formula; space group; case; method; work function Φ [eV]
tetragonal Ni4Ir3(103) surface; I4/mmm; top layer half a layer of Ir, then Ir and Ni; DFT-r2SCAN; 4.82
tetragonal La2Ni2In(110) surface; P4/mbm; top layer Ni, then La2Ni2; DFT-r2SCAN; 3.62
hexagonal Hf5NiSn3(0001) surface; P63/mcm; top layer half a layer of Hf2Ni, then Hf3Sn3; DFT-r2SCAN; 3.50
trigonal Mg2B(10-11) surface; P-3m1; top layer Mg, then Mg and B; DFT-r2SCAN; 3.69
tetragonal CaPd2As2(101) surface; I4/mmm; top layer half a layer of Ca, then Pd; DFT-r2SCAN; 2.92
La2MgGa7; P-4m2; (001) surface, ending in half a plane of Ga over MgGa; DFT-r2SCAN; 4.24
orthorhombic LaIn2(101) surface; Imma; top layer 2 In, then La; DFT-r2SCAN; 4.29
ErCu4Al8; I4/mmm; (110) surface, ending in 2 Al over 2 Al and 2 Cu; DFT-r2SCAN; 4.43
orthorhombic Hf2AlSi2(011) surface; Immm; top layer Al, then HfSi; DFT-r2SCAN; 4.43
trigonal MgIrAsO6(10-10) surface; P-31c; top layer AsO2 (out of IrAsO4), then IrO2 (out of IrAsO4) and Mg2O4; DFT-r2SCAN; 6.48
cubic Ca4Rh3H12(211) surface; Im-3m; top layer H, then half a layer of H and Ca2RhH2; DFT-r2SCAN; 2.67
HfZr2FeCu2Al3; Amm2; (011) surface, ending in Cu over Zr; DFT-r2SCAN; 3.93